Simulation summary

According to TASK on r2SCAN geometries, SiGe (F-43m) with a substitutional vanadium concentration of 1.5×10²¹ cm⁻³ (6.25% of the germanium sublattice) (neutral dopants arranged periodically in an ordered alloy, fixed undoped r2SCAN cell, without spin-orbit interaction) (remark: not checked against measurements; one dopant per cell can't show mixed charge states) has a number of free holes per dopant of 1.